- (101) Zr<sub>4</sub>IrPt surface (P4/mcc), 4.2-Å-thick slab: DFT (r2SCAN) mean nearest-neighbour (NN) spacing 2.608 Å, vertical distance between the film's topmost and bottommost nuclei 2.725 Å, minimum interatomic distance 2.509 Å
- Sc<sub>6</sub>AlSn (P4/mmm), neutral Al<sub>Sn</sub>, 32-atom host supercell, chemical potentials taken from the elemental phases: BLYP (remark: doubtful: it includes the strain energy of another functional's geometry) defect formation energy 0.14 eV
- ZrNbAl4 (F-43m), Ti substituting for Zr, 1 in 4: HSE12 density of states N(E) averaged over approximately E<sub>F</sub> ± 0.4 eV 0.314 states/eV per atom
- (110) CsPdBr<sub>3</sub> surface (C2/c), 6.3-Å-thick slab: DFT (PBEsol) γ<sub>surf</sub> 0.10 J/m^2
- AgSbTe2 (Fd-3m), (110) surface, 9.0 Å film: DFT (r2SCAN) γ<sub>surf</sub> 0.25 J/m^2
- Sc<sub>3</sub>In<sub>2</sub>Te<sub>6</sub> (C2/m), Cd<sub>In</sub>, 1 out of 6: DFT (r2SCAN) a-axis lattice constant 7.273 Å, unit-cell parameter b 12.59 Å, length of lattice vector c 7.889 Å, mean distance between the dopant and its 6 nearest neighbours 3.129 Å, relative variation of the volume per atom -0.982 %
- ScRuPtSn (I-4m2), Ge<sub>Sn</sub>, 1 out of 8: TM density of states N(E) averaged over approximately E<sub>F</sub> ± 0.4 eV 0.292 states/eV per atom
- Sr<sub>2</sub>HfTiO<sub>6</sub> (C2/m), Sc<sub>Ti</sub>, 1 out of 4: WC (remark: doubtful: it includes the strain energy of another functional's geometry) substitutional energy 1.91 eV
- Ag<sub>4</sub>ZnIn<sub>2</sub> (C2/m): MACE-MPA-0 (machine-learned potential) cell volume per atom 20.1 Å^3/atom
- SnGeTe3S (P1): PET-MAD-S 1.6+D3(BJ) (machine-learned potential) polycrystalline shear modulus in the Voigt-Reuss-Hill approximation 12.58 GPa, Hill Young's modulus E<sub>H</sub> 31.04 GPa, highest Gamma-point phonon wavenumber of the calculated cell 354.1 1/cm, Poisson's ratio from the Hill-averaged bulk and shear moduli 0.234, aggregate compressional wave velocity V<sub>P</sub> 2.650 km/s, polycrystalline transverse sound velocity 1.562 km/s
- (100) FrVTe<sub>2</sub> surface (C2/c), 11.3-Å-thick slab: DFT (PBEsol) WF 3.37 eV
- Mn<sub>2</sub>SnF<sub>6</sub> (P-31m): DD-PBE0 calculated widest band gap in the vicinity of the Fermi level 5.375 eV, calculated HOMO-LUMO energy gap ΔE<sub>HL</sub> 5.375 eV, maximum atom-resolved spin moment 4.659 Bohr magnetons